DFT results

| compound | space group | system | functional | remark | density of states within about 0.4 eV of the Fermi level [states/eV per atom] |
|---|---|---|---|---|---|
| Al₉NbTi₂ | C2/m, No. 12 | V_Ti[0] defect, 36-atom cell | DFT (r2SCAN) | - | 0.337 |
| L21 InCu₂Sc | - | - | DFT-PBEsol | - | 0.360 |
| AlPdLi₂ | F4̄3m, No. 216 | Hg_Al defect, 1 in 8 | vdW-DF-cx | - | 0.377 |
| CuAl3 | P-3m1 | neutral Al vacancy (next to 12 Al), 36-atom cell | DFT-PBEsol | - | 0.369 |
| Zr₂CN | Pmmm, No. 47 | S_N defect, under +3% of biaxial strain in the (100) plane ({110} on the underlying cubic axes), 1 in 8 | DFT (r2SCAN) | - | 0.252 |
| Al₄TaTi | Amm2, No. 38 | - | DFT-PBE | - | 0.441 |
| ordered Sn₀.₃₇₅Si₀.₆₂₅ | P1, No. 1 | - | DFT-PBEsol | - | 0.178 |
| AuGa2 | Fm-3m | neutral Ga-on-Au antisite, 24-atom cell | DFT (r2SCAN) | doubtful | 0.303 |